Simulation summary

HfPt4S2Se8 in Cm
functional: HSEsol
computed smallest direct gap: 0.610 eV

titanium orthosilicate in P-42_1m, (100) surface, 8.7 Å slab
functional: DFT-HSE06
computed smallest direct gap: 3.896 eV

ordered PbS0.6Se0.4 in I4/mmm, (110) surface, 9.0 Å slab
functional: DFT-HSE06
computed smallest direct gap: 1.392 eV

ordered AgTe0.5S0.5 in Cmc2_1, (100) surface, 6.7 Å slab
functional: DFT-HSE06
computed smallest direct gap: 1.369 eV

CaZnGe in P63/mmc, (11-20) surface, 8.5 Å film
functional: HSE12
computed smallest direct gap: 0.753 eV

Ca2Pd in P-62m, (10-10) surface, 6.8 Å film
functional: HSE03+SOC
remark: doubtful: the gap is so narrow that the bands may be crossed or inverted
computed smallest direct gap: 0.137 eV

Ag2SnSe3 in Cmc21, (010) surface, 11.0 Å film
functional: HSEsol
computed smallest direct gap: 1.347 eV

Ba2SbSnP in P2_1/m, (100) surface, 7.4 Å slab
functional: DFT-r2SCAN
computed smallest direct gap: 0.765 eV